monoclinic Ag2HgSiSe3Te(010) (Cm), 4.2-Å-thick slab
functional: PBEsol
surface energy γ: 0.29 J m-2

rhombohedral Cr2C(11-20) (R-3m), 6.9-Å-thick slab
functional: WC
remark: doubtful: it includes the strain energy of another functional's geometry
surface energy γ: 3.72 J m-2

orthorhombic Sc3SiSe2(001) (Immm), 11.5-Å-thick slab
functional: r2SCAN+D3(BJ)-ATM+SOC
remark: doubtful: it includes the strain energy of another functional's geometry
surface energy γ: 1.02 J m-2

orthorhombic Pd2Se3(010) (Pbcn), 6.5-Å-thick slab
functional: PET-OMAD-S (machine-learned potential)
surface energy γ: 0.67 J m-2

Hf2V3Fe (P63/mmc), (10-10) surface, 13.3 Å film
functional: HSEsol
remark: doubtful: it includes the strain energy of another functional's geometry
surface energy γ: 2.62 J m-2

rhombohedral Sc4Ir2Pt(10-11) (R-3m), 7.7-Å-thick slab
functional: r2SCAN
surface energy γ: 1.76 J m-2

monoclinic K2HgTe2(010) (C2/m), 3.5-Å-thick slab
functional: SG4
remark: doubtful: it includes the strain energy of another functional's geometry
surface energy γ: 0.11 J m-2

trigonal YAgS2(11-20) (P3m1), 8.0-Å-thick slab
functional: r2SCAN
surface energy γ: 0.64 J m-2

rhombohedral MgHfN2(10-10) (R-3m), 4.6-Å-thick slab
functional: GAM
remark: doubtful: it includes the strain energy of another functional's geometry
surface energy γ: 2.71 J m-2

hexagonal LaNbSi3(11-20) (P6_3/mmc), 6.2-Å-thick slab
functional: HSE06
remark: doubtful: it includes the strain energy of another functional's geometry
surface energy γ: 1.70 J m-2

ZnSe (Pmmn), (001) surface, 8.0 Å film
functional: LDA
remark: doubtful: it includes the strain energy of another functional's geometry
surface energy γ: 1.23 J m-2
experiment: ZnSe (F-43m): surface energy = 0.6 J/m² ((110) face, fracture energy, fracture experiments)

tetragonal VMo2(001) (I4/mmm), 9.2-Å-thick slab
functional: r2SCAN
surface energy γ: 3.84 J m-2

rhombohedral Ir2Cu3(10-11) (R-3m), 4.6-Å-thick slab
functional: SOGGA
remark: doubtful: it includes the strain energy of another functional's geometry
surface energy γ: 2.59 J m-2

tetragonal Zn2PAt(110) (I-42d), 4.2-Å-thick slab
functional: mBEEF
remark: doubtful: it includes the strain energy of another functional's geometry
surface energy γ: 0.31 J m-2

NiAs-type NiS(10-10), 5.9-Å-thick slab
functional: r2SCAN
surface energy γ: 0.44 J m-2

TiCoNi2Si2 (P21/m), (001) surface, 13.9 Å film
functional: PBEsol
surface energy γ: 2.81 J m-2